crystal	symmetry	case	method	remark	principal ¹⁷O hyperfine value (smallest in size) [MHz]	principal ¹⁷O hyperfine value (middle in size) [MHz]	principal ¹⁷O hyperfine value (largest in size) [MHz]	core-polarization part of the isotropic ¹⁷O hyperfine coupling [MHz]
quartz (silica)	P3₂21, #154	arsenic substituting for silicon next to nitrogen substituting for oxygen (AsSi–NO), charge +1, spin 1/2, about C1 symmetry, nucleus: O with 2 Si at 1.60 to 1.63 Å, 2.76 Å from the atom with the most spin	HSE06	-	1.57	1.98	-4.66	1.59
m-hafnium oxide	-	molybdenum substituting for hafnium (MoHf), charge -2, spin 1, about C1 symmetry, nucleus: O with 3 Hf at 2.08 to 2.23 Å and 1 Mo at 2.29 Å, 2.29 Å from the atom with the most spin	HSE06	this charge is never the stable one	-2.65	-4.16	-9.79	1.07